Simulation summary

Crystal; Symmetry; Case; Functional; Remark; Result
monoclinic Y₆N₅F; C2/m; (010)-oriented surface, 5.2 Å film; r²SCAN+SOC; -; work function 2.72 eV
rhombohedral HgAlBSnO₆; R3; -; SevenNet-l3i5 (machine-learned potential); -; formation energy -1.71 eV/atom
La2ZnTiO6; P21/c; -; DFT-PBEsol; -; formation energy -3.06 eV/atom
monoclinic Ti₄VO₈; C2/m; neutral vacant Ti site (site 1 of 3), 26-atom cell; DFT-r2SCAN; -; "mean outward shift of the defect site's first shell of neighbours 0.153 Å; largest shift of a host atom 0.225 Å"
half-Heusler VRuSb; -; (110)-oriented surface, 8.4 Å film; DFT-HSE06; -; computed band gap 0.63 eV
stannite Cu₂ZnSnSe₄; -; Fe at the Cu position, 1 in 10; DFT-r2SCAN; doubtful: the moment doesn't fit the electron count, so bands are partly filled on this k-mesh; "net spin moment of the cell 3.189 μB; largest spin moment on one atom 3.084 μB"
orthorhombic CaMg₅Cu₂; Immm; -; PET-OMat-S (machine-learned potential); -; "shear modulus (Hill average) 17.62 GPa; Young's modulus (Hill average) 46.17 GPa; Poisson's ratio (Hill average) 0.310; longitudinal speed of sound in a polycrystal 4.816 km/s; transverse speed of sound in a polycrystal 2.528 km/s; elastic Debye temperature 301.6 K"
InAlSbAs; P3m1; (11-20) surface, 13.0 Å film; HISS; doubtful: it includes the strain energy of another functional's geometry; surface energy 0.57 J/m2
tetragonal YSc₄Pd₅; P4/mmm; (110)-oriented surface, 9.4 Å film; DFT-PBEsol; -; surface energy 1.25 J/m2
tetragonal MgIrZn₂; I4/mmm; Rh at the Ir position, 1 in 9; DFT-r2SCAN; -; density of states within about 0.4 eV of the Fermi level 0.332 states/eV per atom
SrMg2InSn; I4mm; (100) surface, 7.0 Å film; DFT-PBEsol; -; work function 3.59 eV
tetragonal Nb₃Rh; P4/mmm; -; DFT-HSE06; -; density of states within about 0.4 eV of the Fermi level 0.648 states/eV per atom
C15b MgLaNi₄; -; neutral vacant Mg site, 24-atom cell; AM05; -; density of states within about 0.4 eV of the Fermi level 0.918 states/eV per atom
orthorhombic PtPd₂Al; Fmmm; -; DFT (LDA); -; density of states within about 0.4 eV of the Fermi level 0.591 states/eV per atom
trigonal Ba₂MgSn₆; P3̄m1; (112̄0)-oriented surface, 13.9 Å film; r²SCAN+D3(BJ)-ATM; -; surface energy 0.64 J/m2
trigonal Al₄N₂PAs; P3m1; -; DFT-HSE06; -; density of states within about 0.4 eV of the Fermi level 0.024 states/eV per atom